Computed values

compound & space group & case & functional & remark & result \\
\hline
(110) B2 TiRu surface & - & 10.9 Å film & PBE & - & surface energy 2.55 J/m² \\
(11$\bar{2}$0) CsBiF$_6$ surface & No. 148 & 12.4 Å film & r2SCAN+rVV10 & doubtful: it includes the strain energy of another functional's geometry & surface energy 0.17 J/m² \\
(10$\bar{1}$0) MgZnO$_2$ surface & No. 166 & 5.2 Å film & HSE06@PBE & - & ionization potential 5.40 eV \\
(10$\bar{1}$0) TiMoN$_2$ surface & No. 164 & 4.9 Å film & PBEsol & - & work function 4.38 eV \\
YSc2N3 & P-3m1 & neutral Sc vacancy, 24-atom cell & PBE & - & density of states within about 0.4 eV of the Fermi level 0.357 states/eV per atom \\
Mg₄AsBr₃Cl₂ & P31m & S_Br, 1 in 9 & r2SCAN & - & net spin moment of the cell 0.999 μB; largest spin moment on one atom 0.313 μB \\
GeSi$_2$ & No. 1 & - & PBE & - & lattice constant a 3.928 Å; lattice constant b 6.811 Å; lattice constant c 10.38 Å \\
In$_2$AlGaO$_6$ & No. 146 & - & PBE & doubtful: it includes the strain energy of another functional's geometry & energy of mixing from InGaO3 and InAlO3 in the R32 structure -1.098 meV/atom \\
ZrTiO$_4$ & No. 88 & neutral interstitial O (O$_{i}$), 24-atom cell, from the pure elements & PBEsol & - & defect formation energy 1.68 eV \\
In$_5$GaTe$_3$Se$_3$ & No. 8 & 2D form, 1 layer & r2SCAN+D3(BJ) & - & mean distance to the nearest neighbour 2.637 Å; height between the outermost atoms 5.589 Å; lattice constant a 7.144 Å; lattice constant b 12.33 Å \\
(001) W$_2$Mo surface & No. 139 & 14.2 Å film & PBEsol & - & surface energy 4.38 J/m² \\
Mn$_3$Fe & No. 221 & - & PET-OMat-S (machine-learned potential) & - & shear modulus (Hill average) 80.58 GPa; Young's modulus (Hill average) 210.1 GPa; energy of mixing from Fe and Mn in the Fm-3m structure -53.64 meV/atom; Poisson's ratio (Hill average) 0.303; longitudinal speed of sound in a polycrystal 5.931 km/s; transverse speed of sound in a polycrystal 3.150 km/s \\
YCI & C2/m & sheet, 1 layer & PET-OMAD-S (machine-learned potential) & doubtful: it includes the strain energy of another functional's geometry & energy of formation -0.99 eV per atom \\
(010) TiSiO$_4$ surface & No. 65 & 12.6 Å film & r2SCAN & - & surface energy 1.18 J/m² \\
AlInN$_2$ & No. 8 & substitutional C impurity at the N site (CN) (site 4 of 4), 1 in 16 & PET-MAD-S 1.6 (machine-learned potential) & - & substitution energy 3.76 eV \\
VWN$_2$ & No. 187 & - & PBE & - & volume 9.5 Å³ per atom \\